Computed values

* monoclinic hafnium dioxide, F substituting for O complexed with Nb substituting for Hf, charge -1, spin 1/2, on the O site with 3 Hf at a mean 2.08 Å, about C1 symmetry, nucleus: F with 2 Hf at 2.09 to 2.22 Å and 1 Nb at 2.24 Å, part of the defect, 2.24 Å from the atom with the most spin: r²SCAN on HSE06 geometries (remark: this charge is never the stable one; in a test radical the isotropic part was over 25% off the all-electron value) isotropic ¹⁹F hyperfine coupling a -14.4 MHz, axial ¹⁹F hyperfine coupling b (A∥ = a + 2b) -10.3 MHz